Computed values

| Compound | Space group | Case | Theory | Surface energy per unit area [J/m2] |
|---|---|---|---|---|
| Ta2CoB3 | P6/mmm | (10-11) surface, no spin | DFT-r2SCAN | 3.14 |
| (100)-oriented Ta₂CuNaO₆ surface | P4₂/nmc | - | DFT-r2SCAN | 1.18 |